Simulation summary

Calculations on Sb3AsS6 (Pmc21) with r²SCAN+SOC (remark: The undoped crystal's own electrons and holes change the coefficient by 10 μV/K or more up to 10¹⁸ per cm³ at 900 K, and the second set's often at heavier doping and lower temperature too. Those values hang on the gap, and on giving electrons and holes the same relaxation time. r2SCAN usually makes a gap too narrow. HSE06 gives these bands a gap of 1.42 eV) yield an intrinsic carrier conc. (T = 600 K) of 6.3e+15 cm⁻³ and an intrinsic carrier conc. (T = 900 K) of 3.4e+17 cm⁻³.

Calculations on AlB2-type TiB2 (P6/mmm) with r²SCAN+SOC (remark: The undoped crystal's own electrons and holes change the coefficient by 10 μV/K or more up to 10²¹ per cm³ at 300 K, up to 10²¹ at 600 K and up to 10²¹ at 900 K, and the second set's often at heavier doping and lower temperature too. Those values, of which some even have their sign reversed, hang on the overlap, and on giving electrons and holes the same relaxation time. r2SCAN can close a real gap) yield an intrinsic carrier conc. (T = 300 K) of 1e+21 cm⁻³, an intrinsic carrier conc. (T = 600 K) of 1.1e+21 cm⁻³ and an intrinsic carrier conc. (T = 900 K) of 1.2e+21 cm⁻³.

Calculations on SrLaAgTe2S (Cmcm) with HSE06+SOC yield an intrinsic carrier conc. (T = 900 K) of 1.2e+16 cm⁻³.

With r²SCAN+SOC, we obtain for KSnSb (P63mc) (remark: The undoped crystal's own electrons and holes change the coefficient by 10 μV/K or more up to 10¹⁸ per cm³ at 600 K and up to 10¹⁹ at 900 K, and the second set's often at heavier doping and lower temperature too. Those values, of which some even have their sign reversed, hang on the gap, and on giving electrons and holes the same relaxation time. r2SCAN usually makes a gap too narrow. HSE06 gives these bands a gap of 0.64 eV) an intrinsic carrier conc. (T = 300 K) of 7.9e+14 cm⁻³, an intrinsic carrier conc. (T = 600 K) of 3e+17 cm⁻³ and an intrinsic carrier conc. (T = 900 K) of 3.1e+18 cm⁻³.

Calculations on Cu2HfTe3 (C2/m) with r²SCAN+SOC (remark: The undoped crystal's own electrons and holes change the coefficient by 10 μV/K or more up to 10¹⁹ per cm³ at 300 K, up to 10¹⁹ at 600 K and up to 10²⁰ at 900 K, and the second set's often at heavier doping and lower temperature too. Those values, of which some even have their sign reversed, hang on the gap, and on giving electrons and holes the same relaxation time. r2SCAN usually makes a gap too narrow. HSE06 gives these bands a gap of 0.41 eV) yield an intrinsic carrier conc. (T = 300 K) of 2e+18 cm⁻³, an intrinsic carrier conc. (T = 600 K) of 1.5e+19 cm⁻³ and an intrinsic carrier conc. (T = 900 K) of 4e+19 cm⁻³.

Calculations on AgCuIn2Te4 (I-42m) with r²SCAN+SOC (remark: The undoped crystal's own electrons and holes change the coefficient by 10 μV/K or more up to 10¹⁸ per cm³ at 300 K, up to 10¹⁹ at 600 K and up to 10²⁰ at 900 K, and the second set's often at heavier doping and lower temperature too. Those values, of which some even have their sign reversed, hang on the gap, and on giving electrons and holes the same relaxation time. r2SCAN usually makes a gap too narrow. HSE06 gives these bands a gap of 0.52 eV) yield an intrinsic carrier conc. (T = 300 K) of 1.8e+17 cm⁻³, an intrinsic carrier conc. (T = 600 K) of 2.4e+18 cm⁻³ and an intrinsic carrier conc. (T = 900 K) of 9.9e+18 cm⁻³.

Calculations on LaInS3 (Pnma) with HSE06+SOC yield an intrinsic carrier conc. (T = 900 K) of 2.9e+15 cm⁻³.

With HSE06+SOC, we obtain for Cd5TeS4 (R3m) an intrinsic carrier conc. (T = 300 K) of 1e+16 cm⁻³, an intrinsic carrier conc. (T = 600 K) of 5.3e+17 cm⁻³ and an intrinsic carrier conc. (T = 900 K) of 2.6e+18 cm⁻³.

Calculations on HfSe3 (P21/m) with r²SCAN+SOC (remark: The undoped crystal's own electrons and holes change the coefficient by 10 μV/K or more up to 10¹⁹ per cm³ at 600 K and up to 10²⁰ at 900 K, and the second set's often at heavier doping and lower temperature too. Those values, of which some even have their sign reversed, hang on the gap, and on giving electrons and holes the same relaxation time. r2SCAN usually makes a gap too narrow. HSE06 gives these bands a gap of 0.79 eV) yield an intrinsic carrier conc. (T = 300 K) of 1.2e+16 cm⁻³, an intrinsic carrier conc. (T = 600 K) of 2.2e+18 cm⁻³ and an intrinsic carrier conc. (T = 900 K) of 1.6e+19 cm⁻³.

With r²SCAN+SOC, we obtain for CaAg2GeSe4 (I222) (remark: The undoped crystal's own electrons and holes change the coefficient by 10 μV/K or more up to 10¹⁸ per cm³ at 300 K, up to 10¹⁹ at 600 K and up to 10¹⁹ at 900 K, and the second set's often at heavier doping and lower temperature too. Those values hang on the gap, and on giving electrons and holes the same relaxation time. r2SCAN usually makes a gap too narrow. HSE06 gives these bands a gap of 0.63 eV) an intrinsic carrier conc. (T = 300 K) of 1.7e+17 cm⁻³, an intrinsic carrier conc. (T = 600 K) of 3.4e+18 cm⁻³ and an intrinsic carrier conc. (T = 900 K) of 1.2e+19 cm⁻³.

Calculations on SrGaAlTe4 (P4/nbm) with HSE06+SOC yield an intrinsic carrier conc. (T = 900 K) of 1e+16 cm⁻³.

Calculations on AuGaO2 (R-3m) with r²SCAN+SOC (remark: The undoped crystal's own electrons and holes change the coefficient by 10 μV/K or more up to 10¹⁸ per cm³ at 300 K, up to 10²⁰ at 600 K and up to 10²⁰ at 900 K, and the second set's often at heavier doping and lower temperature too. Those values hang on the gap, and on giving electrons and holes the same relaxation time. r2SCAN usually makes a gap too narrow. HSE06 gives these bands a gap of 0.94 eV) yield an intrinsic carrier conc. (T = 300 K) of 5.8e+17 cm⁻³, an intrinsic carrier conc. (T = 600 K) of 1e+19 cm⁻³ and an intrinsic carrier conc. (T = 900 K) of 3.7e+19 cm⁻³.

Calculations on K2PdS2 (Immm) with r²SCAN+SOC (remark: The undoped crystal's own electrons and holes change the coefficient by 10 μV/K or more up to 10¹⁸ per cm³ at 900 K, and the second set's often at heavier doping and lower temperature too. Those values hang on the gap, and on giving electrons and holes the same relaxation time. r2SCAN usually makes a gap too narrow. HSE06 gives these bands a gap of 2.24 eV) yield an intrinsic carrier conc. (T = 900 K) of 2.8e+17 cm⁻³.

Calculations on BaSb2 (P21/m) with r²SCAN+SOC (remark: The undoped crystal's own electrons and holes change the coefficient by 10 μV/K or more up to 10²⁰ per cm³ at 300 K, up to 10²⁰ at 600 K and up to 10²⁰ at 900 K, and the second set's often at heavier doping and lower temperature too. Those values, of which some even have their sign reversed, hang on the overlap, and on giving electrons and holes the same relaxation time. r2SCAN can close a real gap. HSE06 gives these bands no gap) yield an intrinsic carrier conc. (T = 300 K) of 5.6e+19 cm⁻³, an intrinsic carrier conc. (T = 600 K) of 9.5e+19 cm⁻³ and an intrinsic carrier conc. (T = 900 K) of 1.6e+20 cm⁻³.

Calculations on CaMgGe (P-62m) with r²SCAN+SOC (remark: The undoped crystal's own electrons and holes change the coefficient by 10 μV/K or more up to 10¹⁸ per cm³ at 300 K, up to 10¹⁹ at 600 K and up to 10²⁰ at 900 K, and the second set's often at heavier doping and lower temperature too. Those values, of which some even have their sign reversed, hang on the gap, and on giving electrons and holes the same relaxation time. r2SCAN usually makes a gap too narrow. HSE06 gives these bands a gap of 0.24 eV) yield an intrinsic carrier conc. (T = 300 K) of 5e+17 cm⁻³, an intrinsic carrier conc. (T = 600 K) of 3.8e+18 cm⁻³ and an intrinsic carrier conc. (T = 900 K) of 1.3e+19 cm⁻³.

Calculations on Cu3VSeS3 (R3m) with r²SCAN+SOC (remark: The undoped crystal's own electrons and holes change the coefficient by 10 μV/K or more up to 10¹⁸ per cm³ at 900 K, and the second set's often at heavier doping and lower temperature too. Those values hang on the gap, and on giving electrons and holes the same relaxation time. r2SCAN usually makes a gap too narrow. HSE06 gives these bands a gap of 1.88 eV) yield an intrinsic carrier conc. (T = 600 K) of 8.5e+15 cm⁻³ and an intrinsic carrier conc. (T = 900 K) of 6.7e+17 cm⁻³.

Calculations on MoN2 (P-6m2) with r²SCAN+SOC (remark: The undoped crystal's own electrons and holes change the coefficient by 10 μV/K or more up to 10¹⁸ per cm³ at 900 K, and the second set's often at heavier doping and lower temperature too. Those values hang on the gap, and on giving electrons and holes the same relaxation time. r2SCAN usually makes a gap too narrow. HSE06 gives these bands a gap of 1.17 eV) yield an intrinsic carrier conc. (T = 600 K) of 4e+15 cm⁻³ and an intrinsic carrier conc. (T = 900 K) of 2.3e+17 cm⁻³.

Calculations on ScTaS4 (P2/m) with HSE06+SOC yield an intrinsic carrier conc. (T = 600 K) of 1.2e+17 cm⁻³ and an intrinsic carrier conc. (T = 900 K) of 2.4e+18 cm⁻³.

With r²SCAN+SOC, we obtain for HfCoAs (Pnma) (remark: The undoped crystal's own electrons and holes change the coefficient by 10 μV/K or more up to 10²¹ per cm³ at 300 K, up to 10²¹ at 600 K and up to 10²¹ at 900 K, and the second set's often at heavier doping and lower temperature too. Those values, of which some even have their sign reversed, hang on the overlap, and on giving electrons and holes the same relaxation time. r2SCAN can close a real gap. HSE06 gives these bands no gap) an intrinsic carrier conc. (T = 300 K) of 1e+20 cm⁻³, an intrinsic carrier conc. (T = 600 K) of 2.9e+20 cm⁻³ and an intrinsic carrier conc. (T = 900 K) of 6e+20 cm⁻³.

Calculations on Ca3Mg2Cu2As4 (P-3m1) with HSE06+SOC yield an intrinsic carrier conc. (T = 600 K) of 1.1e+16 cm⁻³ and an intrinsic carrier conc. (T = 900 K) of 3.7e+17 cm⁻³.

Calculations on Bi4GeS7 (Cm) with HSE06+SOC yield an intrinsic carrier conc. (T = 300 K) of 3.2e+14 cm⁻³, an intrinsic carrier conc. (T = 600 K) of 2.4e+17 cm⁻³ and an intrinsic carrier conc. (T = 900 K) of 3e+18 cm⁻³.

Calculations on Cu2ZrTeSe2 (C2/m) with r²SCAN+SOC (remark: The undoped crystal's own electrons and holes change the coefficient by 10 μV/K or more up to 10¹⁸ per cm³ at 300 K, up to 10¹⁹ at 600 K and up to 10²⁰ at 900 K, and the second set's often at heavier doping and lower temperature too. Those values hang on the gap, and on giving electrons and holes the same relaxation time. r2SCAN usually makes a gap too narrow. HSE06 gives these bands a gap of 0.57 eV) yield an intrinsic carrier conc. (T = 300 K) of 3.4e+17 cm⁻³, an intrinsic carrier conc. (T = 600 K) of 6.5e+18 cm⁻³ and an intrinsic carrier conc. (T = 900 K) of 2.3e+19 cm⁻³.

With r²SCAN+SOC, we obtain for SrCaSn (Pnma) (remark: The undoped crystal's own electrons and holes change the coefficient by 10 μV/K or more up to 10¹⁸ per cm³ at 600 K and up to 10¹⁹ at 900 K, and the second set's often at heavier doping and lower temperature too. Those values, of which some even have their sign reversed, hang on the gap, and on giving electrons and holes the same relaxation time. r2SCAN usually makes a gap too narrow. HSE06 gives these bands a gap of 0.64 eV) an intrinsic carrier conc. (T = 300 K) of 2.5e+14 cm⁻³, an intrinsic carrier conc. (T = 600 K) of 1.9e+17 cm⁻³ and an intrinsic carrier conc. (T = 900 K) of 3e+18 cm⁻³.

With r²SCAN+SOC, we obtain for In2Se3 (Imm2) (remark: The undoped crystal's own electrons and holes change the coefficient by 10 μV/K or more up to 10¹⁸ per cm³ at 600 K and up to 10¹⁹ at 900 K, and the second set's often at heavier doping and lower temperature too. Those values, of which some even have their sign reversed, hang on the gap, and on giving electrons and holes the same relaxation time. r2SCAN usually makes a gap too narrow. HSE06 gives these bands a gap of 1.14 eV) an intrinsic carrier conc. (T = 600 K) of 4e+16 cm⁻³ and an intrinsic carrier conc. (T = 900 K) of 6.7e+17 cm⁻³.